Calculated properties

| Crystal | Space group | Case | Method | Remark | Result |
|---|---|---|---|---|---|
| CCHCHCHCHC adsorbed on the Si-terminated TiSi(210) surface (b < c < a) | - | - | rev-vdW-DF2 | - | shortest C–Si bond length between adsorbate and surface 1.88 Å; shortest C–Ti bond length between adsorbate and surface 2.01 Å; longest intra-adsorbate C-C bond length 1.44 Å |
| gaseous Cr(CO)4⁺ | - | sextet, cation of: tetracarbonylchromium | ωB97X-D3(BJ) | a ground state's spin is unsure | centre-to-ligand Cr–C distance 2.180 Å; smallest angle subtended at chromium by two bonded carbon atoms 109 degrees; largest ∠C–Cr–C 110 degrees |
| OH-covered Cu2O(100) (5.6 bridging OH per nm²), a model for native Cu oxide | - | reaction O-H* + HfCpCl3 → O-HfCl3* + CpH (HfCpCl3 = trichloro(cyclopentadienyl)hafnium), 1.43 nm² cell, gas at 10 Pa | transition-state theory on optB88-vdW//r²SCAN+rVV10 | r2SCAN+rVV10 missed its lab check on sticking probabilities; includes a rearrangement of the surface; with estimated vibrations | log10 of the net turnover frequency in s⁻¹ at 150 °C, neglecting competing reactions 2.7; log10 of the net turnover frequency in s⁻¹ at 250 °C, neglecting competing reactions 2.0; log10 of the net turnover frequency in s⁻¹ at 350 °C, neglecting competing reactions 1.4; log10 of the net turnover frequency in s⁻¹ at 450 °C, neglecting competing reactions 1.0 |
| Janus H-WSTe monolayer (S-W-Te, Te facing up) on a single WSe2 layer in AbA BaB registry | - | sites lettered from the bottom, anions in capitals, strained to a common lattice | optB86b-vdW | not checked against measurements | potential step (top vacuum minus bottom vacuum) 1353.8 mV; rigid-layer shear (C) mode frequency 14.4 1/cm; interlayer breathing mode frequency in the rigid-layer approximation 26.9 1/cm |
| the reaction CH2NC* → CH2* + CN* on Ni/Si-terminated NiSi(010) (axes b < a < c) | - | - | rev-vdW-DF2 | - | N–C distance in the transition state, breaking bond 2.37 Å; modulus of the imaginary harmonic frequency of the transition structure on a rigid slab 195 1/cm; net adsorbate charge at the transition state from Bader analysis -2.12 e; ZPE(TS) − ZPE(reactant state) -0.12 eV |
| gaseous Zn(Me-amd)2⁺ | - | doublet, cation of: bis(N,N'-dimethylacetamidinato)zinc | ωB97X-D3(BJ) | - | zero-point energy 7.144 eV |
| wurtzite GaN with 16.7% In on the cation sublattice | - | (0001) film at +3% biaxial strain, one quasi-random Ga40In8N48 cell | DFT (LDA) | not checked against measurements | lattice constant a 3.307 Å; lattice constant c 5.140 Å |
| NbAs | I41md, tetragonal | free-standing (001) slab, 1.18 nm thick,, 8 atomic layers, unlike faces with the top one Nb-terminated, with 8.3 Cl atoms/nm² adsorbed in an ordered layer on the top face, 300 K, current along the less conductive in-plane <100> axis | DFT-r2SCAN | not checked against measurements | ballistic electrical conductance per unit width with a rigid -0.2 eV shift of the Fermi level 4.48 G₀/nm; ballistic electrical conductance per unit width with a rigid -0.1 eV shift of the Fermi level 3.85 G₀/nm; ballistic electrical conductance per unit width with a rigid +0.1 eV shift of the Fermi level 2.80 G₀/nm; ballistic electrical conductance per unit width with a rigid +0.2 eV shift of the Fermi level 1.45 G₀/nm |
| the gas-phase dissociative ionization e⁻ + ZnHCl → ZnH⁺ + Cl + 2 e⁻ | - | - | ωB97M-V//ωB97X-D3(BJ) | not checked against measurements | thermochemical threshold at 0 K 12.47 eV |
| hydroxylated α-Al2O3(0001) surface with 15.3 bridging OH groups per nm² | - | band of the O-H stretch of OH bonded to two Al (the higher in wavenumber of 2 such; 3 modes per cell) at the reacting site after the step O-H* + O-HfCl3* → (O)2HfCl2* + HCl (earlier: HfCl4 binds at O-H and loses Cl as HCl), 1.4 nm² cell | r²SCAN+rVV10 | such values missed their lab check in r2SCAN+rVV10; the product may have lower forms | lower end of the band's harmonic frequency range 3824 1/cm; harmonic frequency ω of the band's highest-frequency mode 3862 1/cm |
| C solute at the Σ9(221)[1-10] STGB in fcc Cu | - | substituting for Cu on the boundary plane, one solute atom per 0.77 nm² | DFT-r2SCAN | this method missed its lab check | solute binding energy relative to an interstitial site in bulk Cu, negative if bound -0.06 eV |
| breaking of the Si–Cl bond in SiCl(OH)2-Cl by aqueous OH⁻ | - | 3 further explicit waters, etchant at 1 mol/L, direct path with no adduct | B3LYP-D4/C-PCM | this method missed its lab check | ΔG(lower → upper point) at T = 25 °C using the barrier-determining pair from ωB97M-V 60.3 kJ mol⁻¹ |
| amorphous indium zinc oxide with an atomic In:Zn ratio of 1:3 | - | Zn atom (bonded to 4 O; 3.09 Å from the defect) at interstitial H (charge +1; as a hydroxyl; nearest metals Zn at 2.3 Å, In at 2.7 Å, Zn at 2.7 Å, Zn at 2.8 Å and In at 2.8 Å) | DFT-r2SCAN | not checked against measurements; a learned potential made the glass; without the cell's charged background, about 0.2 eV higher per unit of positive charge; with the core hole its sign may differ | Zn 1s binding energy shift in the initial-state approximation, relative to the Zn mean in the pristine film -0.29 eV; Zn 1s BE shift (initial state only, same atom, defective minus pristine) 0.07 eV |
| tetragonal (P42/nmc) HfO2 with Ce on 6.25% of the cation sites | - | clamped to the polar phase's (001) plane at -3% biaxial strain, in its own lowest orientation, one quasi-random Hf30Ce2O64 cell | HSE06 on r²SCAN+rVV10 geometries | not checked against measurements | calculated bandgap energy (counting any defect levels) 4.3 eV |
| Mn on Mo's site beside a vacancy of Se in free-standing monolayer 2H-MoSe2 | - | - | DFT-HSE06 | the defect holds the carrier little better than the perfect sheet does; such values missed their lab check | (−/2−) double acceptor level above the valence band 2.15 eV; (−/2−) double acceptor level below the conduction band -0.18 eV; defect level ε(-1/-2) with respect to the vacuum level -3.57 eV |
| clean Ru(0001) | - | band of the symmetric N-C stretch of CH3 bonded to N (mixed with the rock of CH3 bonded to N; 4 modes per cell) at the reacting site after the step Hf(NMe2)4 → Hf(NMe2)3* + NMe2*, 1.0 nm² cell | rev-vdW-DF2 | such values missed their lab check in r2SCAN+rVV10; the product may have lower forms | intensity-weighted centroid of the harmonic frequencies 934 1/cm |
| dissociation of adsorbed Nb(CH3)Cl2 into Nb(CH3)Cl* and Cl* on Si-terminated NbSi2(10-12) | - | - | optB88-vdW//rev-vdW-DF2 | this method puts whole depositions too far uphill; the surface itself rearranges | energy change of the surface reaction, each species adsorbed on its own 0.04 eV |
| In-Ga-Zn oxide (amorphous, 2:1:1 metal atomic ratio) | - | In atom (bonded to 5 O; 3.88 Å from the defect) at an O vacancy (charge +2; the missing O was bonded to 1 In, 1 Ga and 2 Zn; nearest metals Zn at 1.9 Å, In at 2.4 Å, Zn at 2.8 Å, Ga at 2.8 Å and Ga at 3.6 Å) | DFT-r2SCAN | such values missed their lab check, which had only other elements; a learned potential made the glass; includes a lasting rearrangement of the glass | ¹¹⁵In nuclear quadrupole coupling constant (C_Q) -271 MHz; asymmetry η_Q of the quadrupole coupling tensor 0.40 |
| the gas-phase ion-pair formation e⁻ + CHF2CH2 → CHF2⁺ + CH2⁻ + e⁻ | - | parent molecule: 2,2-difluoroethyl radical | B2GP-PLYP-D3(BJ)//ωB97X-D3(BJ) | not checked against measurements | thermochemical threshold at 0 K 12.47 eV |
| gaseous Co(OAc)3 | - | - | ωB97M(2)//PBE0-D3(BJ) | - | energy of the quintet relative to the singlet 133.5 kJ/mol; singlet → triplet spin-state energy ΔE 98.5 kJ mol⁻¹ |
| HfO2 | - | primary O recoil, monoclinic baddeleyite structure, axes a < b < c, β = 99°, bonded to 4 Hf, 192-atom cell at 0 K, kicked about 3° off the line of one of its bonds, towards that neighbour, 3° from pointing at a bonded neighbour, 53° from the c axis, on a line that passes 0.1 Å from the Hf atom 2.1 Å ahead, one trajectory after a recoil of 35.7 eV | r²SCAN molecular dynamics | the pseudopotentials are a few % off in the closest collision | recoil atom kinetic energy after 2.71 fs 30.72 eV; recoil atom kinetic energy after 3.81 fs 22.47 eV; recoil atom kinetic energy after 5.58 fs 2.66 eV; recoil atom kinetic energy after 8.49 fs 16.21 eV; recoil atom kinetic energy after 12.57 fs 25.32 eV; recoil atom kinetic energy after 18.44 fs 19.62 eV |
| amorphous SiO2 surface with an OH density of 4.1 nm⁻² | - | (cyclopentadienyl)tris(dimethylamido)zirconium adsorbed, 1.45 nm² cell | optB88-vdW//r²SCAN+rVV10 | not checked against measurements; one patch of a glass that a learned potential made; the slab has a lower form | non-dissociative adsorption energy (negative if bound) -1.51 eV |
| splitting of a C6 chain into 2 CCC units (all species adsorbed) on the silicon-terminated (111) face of NiSi2 | - | chain-C6: a chain of bare carbon atoms | RPBE//rev-vdW-DF2 | not checked against measurements; the surface itself rearranges | energy change of the surface reaction, each species adsorbed on its own 1.06 eV |
| InGaZnO4 (amorphous, low density, 5.53 g/cm³) | - | O atom (bonded to 1 In, 1 Ga and 1 Zn at 1.85 to 2.17 Å), defect-free, quenched sample 1 | DFT-r2SCAN | such values missed their lab check; a learned potential made the glass | C_Q (e²qQ/h) of ¹⁷O 3.82 MHz; asymmetry η_Q of the quadrupole coupling tensor 0.42 |
| α-AlF3(01-12) with one added AlF3 unit | - | ligand transfer F* + BCl3 → Cl* + BFCl2, which hands Cl to the added Al atom (originally bonded to 5 F; already with 2 Cl in place of as many F), 1.92 nm² cell | rev-vdW-DF2//r²SCAN+rVV10 | not checked against measurements; other bonds change too | energy of reaction from the isolated reactants to the adsorbed products, without desorption 0.14 eV |
| antipolar orthorhombic (Pbca) ZrO2 | - | clamped to the polar phase's (111) plane at -2% biaxial strain, in its own lowest orientation | DFT-PBEsol | not checked against measurements | short lattice constant of the pseudocubic cell 4.994 Å; middle pseudocubic lattice parameter 5.037 Å; longest pseudocubic lattice constant 5.210 Å |
| gas-phase reaction CHCCHCCCHCHO → CHCCHCCCHCO + H | - | - | a collision-limit estimate on ωB97M(2)//PBE0-D3(BJ) with Lindemann falloff | not checked against measurements | upper-limit log10 k (k in s⁻¹) at 300 °C with 100 Pa of N2 as bath gas -10.6 |
| 1,3-dimethylimidazol-2-ylidene adsorbed on amorphous Si3N4 with 4.3 NH2 and 4.3 NH per nm² | - | coverage 0.86 per nm², intact | r²SCAN+rVV10 | not checked against measurements; one small patch, and a learned potential made the glass; the surface is metastable, as it has a lower form | adsorption energy, negative when adsorption is favourable -0.90 eV |
| Σ3 (112) symmetric tilt grain boundary about the [1-10] axis in CsCl-type NiAl, with S substituting for Al | - | 1.24 solute atoms per nm² | RPBE | not checked against measurements | lowest segregation energy relative to the same kind of site in bulk NiAl (negative if bound) -0.69 eV |
| monolayer MoS2, after replacing 2.9 S per nm² by O | - | reaction S(surface) + H2O(g) → O(surface) + H2S(g), 1.40 nm² cell | r²SCAN+rVV10 | not checked against measurements | avg. reaction energy, zero to current coverage 1.16 eV; interval-averaged reaction energy (coverage from 0.7/nm² to the current coverage) 1.18 eV |
| diamond cubic Si | Fd-3m, cubic | substitutional bismuth (BiSi), charge +1, no free-carrier scattering, 1e20 defects/cm³ | r²SCAN + T-matrix and Boltzmann transport | this method missed its lab check on dopants that give free carriers | κ_L (300 K, defect mass perturbation only) 57.3 W/m-K; lattice thermal conductivity κ_L at 300 K including only the force-constant perturbation of the defect 135 W/m-K |
| OSG network (SiCOH) of composition Si30C10O55H30 with a third as many CH3 groups as silicon atoms | - | one CO2 molecule, at one cell's bottleneck, in a ring of 11 Si and 11 O atoms, centred 2.1 Å from the nearest atom of the undisturbed glass, closest contact O to H 2.34 Å, at the transition state | r²SCAN+rVV10 | the glass is a bond-switching model | 7th highest harmonic frequency of the guest (host atoms fixed) 80 1/cm; 8th highest harmonic frequency of the guest (host atoms fixed) 60 1/cm |